When CaLa2PtN (space group P4/mmm, tetragonal) is calculated with WC, the density of states within about 0.2 eV of the Fermi level is 0.882 states/eV per atom.
When Mo2GeN (space group P63/mmc) is calculated with DFT (LDA), the density of states within about 0.2 eV of the Fermi level is 1.067 states/eV per atom.
We ran SCAN on PbHg2SeTe2 (space group P3m1, trigonal) and found that its density of states within about 0.2 eV of the Fermi level is 0.325 states/eV per atom.
We ran DFT-r2SCAN on TaW5Mo2 (space group I4/mmm, tetragonal) and found that its density of states within about 0.2 eV of the Fermi level is 0.428 states/eV per atom.
We ran TPSS on scandium monosilicide (space group Pnma, orthorhombic) and found that its density of states within about 0.2 eV of the Fermi level is 0.494 states/eV per atom.
When TaCuSi2 (space group P4/nmm, tetragonal) is calculated with DFT-HSE06, the density of states within about 0.2 eV of the Fermi level is 0.149 states/eV per atom, the shear modulus (Hill average) is 111.2 GPa, the Young's modulus (Hill average) is 276.6 GPa, the elastic constant C11 is 311.0 GPa, the elastic constant C12 is 147.6 GPa and the elastic constant C13 is 111.8 GPa.
When RhSb (space group P6_3/mmc, hexagonal) is calculated with HISS, the density of states within about 0.2 eV of the Fermi level is 0.328 states/eV per atom and the mean Fermi velocity is 10.29 10⁵ m/s.
When SrFeF6 (space group R-3, rhombohedral) is calculated with DFT-PBEsol (remark: doubtful: two programs disagree under PBEsol), the density of states within about 0.2 eV of the Fermi level is 0.641 states/eV per atom, the spin polarisation near the Fermi level is 98.06 % and the largest spin moment on one atom is 3.173 μB.